At the r2SCAN+rVV10 level, C₁₄H₂₀Cl₂N₄O₄ (#2) shows an energy separation between the two highest valence bands of 0.46 eV. At the r2SCAN+rVV10 level, TlPb₂LaS₄ (#10) shows an energy separation between the two highest valence bands of 1.74 eV. At the r2SCAN level, Mg₅SeS₄ (#139) shows an energy separation between the two highest valence bands of 0.00 eV. At the r2SCAN+rVV10 level, RbKSn₂Bi₂ (#156) shows an energy separation between the two highest valence bands of 0.53 eV. At the r2SCAN level, CaAg₂PdF₆ (#12) shows an energy separation between the two highest valence bands of 0.36 eV. At the r2SCAN+rVV10 level, AgInSnSe₃ (#63) shows an energy separation between the two highest valence bands of 0.27 eV. At the r2SCAN level, CsLiLa₂O₄ (#63) shows an energy separation between the two highest valence bands of 0.00 eV. At the r2SCAN level, Li₄TeO₅ (#2) shows an energy separation between the two highest valence bands of 0.01 eV. At the r2SCAN level, Sr₂CdZrS₅ (#36) shows an energy separation between the two highest valence bands of 0.03 eV. According to r2SCAN, Na₃Cd₂Cl₇ (#36) has an energy separation between the two highest valence bands of 0.00 eV. At the r2SCAN+rVV10 level, C₃H₆AgClN₄ (#62) shows an energy separation between the two highest valence bands of 0.00 eV. According to r2SCAN, NaBePO4 (I-4) has an energy separation between the two highest valence bands of 0.00 eV. At the r2SCAN level, RbK₂Tb(PO₄)₂ (#164) shows an energy separation between the two highest valence bands of 0.00 eV. At the r2SCAN level, KTlMo₂O₈ (#164) shows an energy separation between the two highest valence bands of 0.00 eV. At the r2SCAN+rVV10 level, Sr₂IBrF₂ (#99) shows an energy separation between the two highest valence bands of 0.00 eV. According to r2SCAN, In₆WO₁₂ (#148) has an energy separation between the two highest valence bands of 0.01 eV. According to r2SCAN, SrSnO3 (Imma) has an energy separation between the two highest valence bands of 0.14 eV. At the r2SCAN level, NASICON-type Na₄Zr₂Si₃O₁₂ shows an energy separation between the two highest valence bands of 0.03 eV. At the r2SCAN+rVV10 level, RbKAgAs (#11) shows an energy separation between the two highest valence bands of 0.17 eV. According to r2SCAN+rVV10, C16H14ClNO (P21) has an energy separation between the two highest valence bands of 0.00 eV. At the r2SCAN+rVV10 level, GaGeS (#166) shows an energy separation between the two highest valence bands of 0.00 eV. At the r2SCAN level, TlNbV2O8 (Pnma) shows an energy separation between the two highest valence bands of 0.00 eV. At the r2SCAN level, KAg₅Cl₆ (#12) shows an energy separation between the two highest valence bands of 0.00 eV. According to r2SCAN+rVV10, Cs₃MgBr₅ (#140) has an energy separation between the two highest valence bands of 0.00 eV.